Simulation summary

formula, space group, theory, result
ScAuSrTe₃, No. 11, r²SCAN+rVV10, quadrupole coupling size (Sc) 5.61 MHz; highest NQR line (Sc) 1.13 MHz
AlGa₂Ir₂NiHf₃, No. 38, r2SCAN meta-GGA, absorption of a small sphere in water (400 to 700 nm) 11 μm²/μm³; absorption of a small sphere in water (700 to 1350 nm) 3.1 μm²/μm³